Within PET-MAD-S 1.6 (machine-learned potential), the magnesium zinc oxide MgZnO2 in Pmmn ((100) plane strained biaxially by +3%) is found to have an energy relative to the unstrained cell of 18.15 meV/atom and a mean in-plane stress, positive in tension of 9.754 GPa.
the copper indium aluminum sulfide Cu2InAlS4 in I-42m (-1.5% [001] uniaxial strain) was studied in r2SCAN+D3(BJ)-ATM, where its energy relative to the unstrained cell equals 0.756 meV/atom and its uniaxial stress, positive in tension equals -0.815 GPa.
the cesium tin hydride CsSnH in Ama2 (+2.25% shear deformation between [010] and [100]) was studied in r2SCAN, where its energy relative to the unstrained cell equals 0.083 meV/atom and its shear stress equals 0.035 GPa.
Within r2SCAN, SrAl4O7 (strontium dialuminate) in C2/c (-1% [010] uniaxial strain) is found to have an energy relative to the unstrained cell of 0.683 meV/atom and a uniaxial stress, positive in tension of -1.687 GPa.
Within PET-MAD-S 1.6 (machine-learned potential), Li2O (dilithium oxide) in P4_2/mnm (-0.75% [100] uniaxial strain) is found to have an energy relative to the unstrained cell of 0.075 meV/atom and a uniaxial stress, positive in tension of -0.290 GPa.
AuAlS2 in R-3m (+2% biaxial strain in the (0001) plane, other dimensions held) was studied in r2SCAN, where its energy relative to the unstrained cell equals 7.243 meV/atom and its mean in-plane stress, positive in tension equals 2.955 GPa.
TeAsCl in P6_3mc (+1.2% [1-100] uniaxial strain) was studied in r2SCAN+D3(BJ), where its energy relative to the unstrained cell equals 0.806 meV/atom and its uniaxial stress, positive in tension equals 0.801 GPa.
Within SevenNet-0 (machine-learned potential), the manganese germanide Mn2Ge in P6_3/mmc ((0001) biaxial strain, ε∥ = +1%, ε⊥ = 0) is found to have an energy relative to the unstrained cell of 1.895 meV/atom and a mean in-plane stress, positive in tension of 2.294 GPa.
GaAl3P2Sb2 in P-4m2 (-1% [001] uniaxial strain) was studied in r2SCAN+D4+SOC, where its energy relative to the unstrained cell equals 0.534 meV/atom and its uniaxial stress, positive in tension equals -0.691 GPa.
Within PET-OMat-S+D3(BJ) (machine-learned potential), HfZrSnSe6 in P312 (-1.5% biaxial strain in the (0001) plane, other dimensions held) is found to have an energy relative to the unstrained cell of 4.698 meV/atom and a mean in-plane stress, positive in tension of -2.077 GPa.
Li2Mg2TlGaO6 in C2 ((001) plane strained biaxially by +1.5%) was studied in PBEsol, where its energy relative to the unstrained cell equals 3.793 meV/atom and its mean in-plane stress, positive in tension equals 3.972 GPa.
Within r2SCAN+D3(BJ), skippenite (Bi2Se2Te) (+1.2% shear deformation between [1-100] and [11-20]) is found to have an energy relative to the unstrained cell of 0.381 meV/atom and a shear stress of 0.330 GPa.
TaTe4 in P4/mcc (-0.8% uniaxial strain along [001]) was studied in PBEsol, where its energy relative to the unstrained cell equals 0.580 meV/atom and its uniaxial stress, positive in tension equals -0.789 GPa.
Y3InN in Pm-3m (+0.75% biaxial strain in the (001) plane) was studied in PET-OMat-S (machine-learned potential), where its energy relative to the unstrained cell equals 1.507 meV/atom and its mean in-plane stress, positive in tension equals 1.413 GPa.
B3P2Sb in P3m1 ((0001) biaxial strain, ε∥ = +1.5%, ε⊥ = 0) was studied in AM05, where its energy relative to the unstrained cell equals 6.630 meV/atom and its mean in-plane stress, positive in tension equals 5.128 GPa.
Within CHGNet 0.3.0 (machine-learned potential), TaMo4 intermetallic in I4/m ((001) plane strained biaxially by +2.4%) is found to have an energy relative to the unstrained cell of 12.11 meV/atom and a mean in-plane stress, positive in tension of 4.243 GPa.
Mg2Cd3S3Se2 in R3m (-1.5% biaxial strain in the (0001) plane) was studied in PBEsol, where its energy relative to the unstrained cell equals 3.299 meV/atom and its mean in-plane stress, positive in tension equals -1.406 GPa.
Within Vashishta (force field), wurtzite indium monophosphide (+1.5% [1-100] uniaxial strain) is found to have an energy relative to the unstrained cell of 1.448 meV/atom and a uniaxial stress, positive in tension of 1.184 GPa.
hexagonal gallium monosulfide (+3% [11-20] uniaxial strain) was studied in r2SCAN+D3(BJ), where its energy relative to the unstrained cell equals 6.376 meV/atom and its uniaxial stress, positive in tension equals 3.088 GPa.
Si3GeSn2 in I-4m2 (+2% biaxial strain in the (001) plane) was studied in PBEsol, where its energy relative to the unstrained cell equals 6.500 meV/atom and its mean in-plane stress, positive in tension equals 2.036 GPa.
Within rVV10, AgNCO in Cmcm (+2% biaxial strain in the (100) plane) is found to have an energy relative to the unstrained cell of 0.862 meV/atom and a mean in-plane stress, positive in tension of 0.486 GPa.
SrCaAuSb in F-43m (+0.75% uniaxial strain along [100]) was studied in PET-OMAD-S (machine-learned potential), where its energy relative to the unstrained cell equals 0.257 meV/atom and its uniaxial stress, positive in tension equals 0.391 GPa.
zinc-blende SiGe (+1.2% shear deformation between [001] and [110]) was studied in GFN1-xTB (tight binding), where its energy relative to the unstrained cell equals 0.468 meV/atom and its shear stress equals 0.586 GPa.
Within r2SCAN, scheelite-type CaMoO4 in I41/a (+1.5% uniaxial strain along [110]) is found to have an energy relative to the unstrained cell of 0.974 meV/atom and a uniaxial stress, positive in tension of 1.586 GPa.